Q: What does DFT-PBEsol give for CoPdNi₅ in I4mm, tetragonal?
A: The near-Fermi-level density of states (DOS, window half-width ≈ 0.4 eV) is 1.397 states/eV per atom, the degree of spin polarisation around EF is -63.12 % and the largest atomic spin magnetic moment is 1.739 μB.

Task: estimate the hybrid DFT (HSE06) result for Ga substituting for Au in Sc2AuAg3 in P4mm (1 in 4).
Answer: near-Fermi-level density of states (DOS, window half-width ≈ 0.4 eV) 0.232 states/eV per atom

Task: estimate the r2SCAN+SOC result for the neutral Cᵢ defect in TaW₂MoSi₈ in C2/m, monoclinic (36-atom supercell).
Answer: near-Fermi-level density of states (DOS, window half-width ≈ 0.4 eV) 0.205 states/eV per atom

Task: estimate the MVS result for the neutral v_Ni defect (next to 12 Al) in Ni₃Al₈ in C2/m, monoclinic (33-atom supercell).
Answer: near-Fermi-level density of states (DOS, window half-width ≈ 0.4 eV) 0.436 states/eV per atom

Task: estimate the DFT (r2SCAN) result for Y₄Sb₃Te in Cmmm, orthorhombic.
Answer: near-Fermi-level density of states (DOS, window half-width ≈ 0.4 eV) 0.263 states/eV per atom

Task: estimate the hybrid DFT (HSE06) result for TaMo₁₅ in Pm3̄m, cubic.
Answer: near-Fermi-level density of states (DOS, window half-width ≈ 0.4 eV) 0.428 states/eV per atom

Task: estimate the BEEF-vdW result for Hf2GaC in R3m.
Answer: near-Fermi-level density of states (DOS, window half-width ≈ 0.4 eV) 0.336 states/eV per atom

Q: What does DFT-PBEsol give for the Al_Fe defect in Nb₂Fe₃Co in P6₃/mmc, hexagonal (site fraction 1/18)?
A: The near-Fermi-level density of states (DOS, window half-width ≈ 0.4 eV) is 1.293 states/eV per atom, the degree of spin polarisation around EF is 4.04 %, the net spin magnetization integrated over the cell is 12.92 μB and the largest atomic spin magnetic moment is 1.138 μB.